{"formula": "Li3BiZn2O6", "sg": "C2/m", "xc": "HSE06", "cell volume per atom [Å³ per atom]": 10.0}
{"formula": "Ba2Ir2I", "sg": "R-3m", "xc": "PBE", "cell volume per atom [Å³ per atom]": 32.8}
{"formula": "TlIn2Cl3", "sg": "Cmcm", "xc": "r2SCAN+rVV10", "cell volume per atom [Å³ per atom]": 28.6}
{"formula": "K2MgSnTe4", "sg": "I-42m", "xc": "r2SCAN+rVV10", "cell volume per atom [Å³ per atom]": 33.8}